Computed values

We ran RPBE//rev-vdW-DF2 on Mo((CH3)3CN)2Cl2 adsorbed on Mo(110) precovered with 6.8 N per nm² (1.75 nm² cell) (remark: the same calculation in rev-vdW-DF2 missed its lab check on clean surfaces; the surface itself rearranges; the layer rearranges into a higher form than its reference, and a lower one may exist; it may split as it lands) and found that its adsorption energy (negative if bound) is 0.24 eV.
When SiHCl3 adsorbed on bare Si(100), with buckled dimers (p(2×2)) (coverage 0.85 per nm², intact) is calculated with HSE06-D3//r²SCAN+rVV10 (remark: the same calculation in r2SCAN+rVV10 missed its lab check; at best metastable, as a reacted form is lower in r2SCAN+rVV10), the adsorption energy (negative if bound) is -0.61 eV.